First-principles data

Within GGA-PBE, K3Ta2NbO9 (P-3m1) is found to have a unit-cell parameter a of 5.696 Å and a unit-cell parameter c of 6.976 Å. A (10-10) surface slab of MnZnTe2 (film thickness ~11 Å) was studied in GGA-PBE, where its mean density of states in a window of roughly ±0.2 eV centred on E_F equals 0.387 states/eV per atom, its spin polarization near E_F equals 2.59 % and its maximum atom-resolved spin moment equals 4.176 μB. Within r²SCAN+rVV10, Cu2InGaSe4 (I-42m) (remark: doubtful: the gap is so narrow that the bands may be crossed or inverted) is found to have a computed band-gap energy of 0.1 eV. Within GGA-PBEsol, a (10-11) surface slab of BaCd2Sb2 (thickness t ≈ 7 Å (ordered-cell indices)) is found to have a VBM depth below vacuum of 3.8 eV. Within DFT-LDA, a (001) slab of CrB-type VB (thickness t = 5.9 Å) is found to have a mean density of states in a window of roughly ±0.2 eV centred on E_F of 0.514 states/eV per atom. A (11-20) slab of PdCoO2 delafossite (thickness t = 7.2 Å) was studied in GGA-PBEsol, where its mean density of states in a window of roughly ±0.2 eV centred on E_F equals 0.603 states/eV per atom. Within DFT-LDA, the (110) surface of LiMg2Ga (Fm-3m) (4.6 Å film) is found to have an average nearest-neighbor distance of 2.795 Å, a separation of the film's two opposite outermost atomic planes of 2.581 Å and a minimum distance between any two atoms of 2.762 Å. A (100) slab of ordered CoGe0.5Si0.5 (P21) (thickness t = 8.9 Å) was studied in r2SCAN meta-GGA, where its work function equals 4.6 eV. Within GFN1-xTB (tight binding), Al5InP3As3 (Pm) is found to have a mixing enthalpy with respect to Pm In2PAs and Pm Al2PAs of -118.7 meV per atom. A (10-10) slab of hexagonal InGaO3 (P63/mmc) (thickness t = 11.5 Å) was studied in PBEsol+D3(BJ) (remark: doubtful: it includes the strain energy of another functional's geometry), where its surface formation energy equals 1.6 J/m^2. I on the S site (site 3 of 4) in a sheet of Mo3S4Se2 (1 out of 12) was studied in GGA-PBE, where its computed maximum bandgap in the neighbourhood of the Fermi energy equals 1.116 eV and its computed energy gap between occupied and unoccupied states equals 0.159 eV. W on the Nb site in TiNbSi4 (F222) (1 out of 6) was studied in GGA-PBEsol, where its unit-cell parameter a equals 4.766 Å, its cell parameter along the b axis equals 8.246 Å, its unit-cell parameter c equals 8.571 Å, its average of the 10 shortest interatomic distances from the doping site equals 2.667 Å and its ΔV/V (per-atom volumes) equals -0.680 %. Within GGA-PBEsol, a (11-20) slab of CoCu3 (R-3m) (thickness t = 3.7 Å) is found to have a net magnetic moment μ of 0.4 μ_B/atom. A neutral H interstitial defect in NbC (F-43m) (32-atom supercell) was studied in DFT-LDA, where its mean density of states in a window of roughly ±0.4 eV centred on E_F equals 0.489 states/eV per atom. Within DFT-LDA, KLaC4 (C2) is found to have a computed maximum bandgap in the neighbourhood of the Fermi energy of 2.374 eV and a computed energy gap between occupied and unoccupied states of 2.374 eV. N on the O site (4-fold site) in LiMnVO4 (Cmcm) (x_N = 4.17%) was studied in PBE+U (remark: not the ground state), where its total spin magnetic moment of the cell equals 29 μB and its maximum atom-resolved spin moment equals 4.606 μB. ordered PdSi0.75Ge0.25 (R3) was studied in PET-OMAD-S (machine-learned potential), where its volume per atom equals 14 Å^3/atom. Within GGA-PBEsol, a (101) slab of CuAl2-type FeSn2 (thickness t = 10.2 Å) (remark: not the ground state) is found to have a work function of 4.2 eV. Al on the Hg site in ordered Mg0.5Hg0.5S (P-4m2) (1 out of 8) was studied in GGA-PBE, where its unit-cell parameter a equals 4.156 Å, its unit-cell parameter c equals 5.725 Å, its average of the 4 shortest interatomic distances from the doping site equals 2.306 Å and its ΔV/V (per-atom volumes) equals -0.592 %. Within RPBE, Ba2CuH6 (Cmce) is found to have a mean density of states in a window of roughly ±0.4 eV centred on E_F of 0.172 states/eV per atom. Within LAK, TiAlO3 (R3c) is found to have a mean density of states in a window of roughly ±0.4 eV centred on E_F of 0.484 states/eV per atom, a spin polarization near E_F of 99.93 % and a maximum atom-resolved spin moment of 0.900 μB. Within PET-OMat-S (machine-learned potential), rhombohedral BiAlO3 (R3c) is found to have a Voigt–Reuss–Hill shear modulus of 68.44 GPa, a Young's modulus (Voigt–Reuss–Hill average) of 173.9 GPa, a c11 of 286.1 GPa, a c12 of 110.6 GPa, a c13 of 40.49 GPa and a c33 of 212.7 GPa. A (100) slab of ordered Zr0.5Ti0.5PtSi (Pmn21) (thickness t = 3.8 Å) was studied in r2SCAN meta-GGA, where its conduction band minimum below the vacuum level equals 4.3 eV. A (11-20) slab of ZnSiAsBi (R3m) (thickness t = 4.2 Å) was studied in vdW-DF-C09, where its VBM depth below vacuum equals 4.9 eV.